{"compound": "ScAlO3 (scandium orthoaluminate)", "space_group": "R3c, no. 161", "system": "at p = 4 GPa", "method": "r²SCAN", "calculated VBM–CBM gap [eV]": 5.31}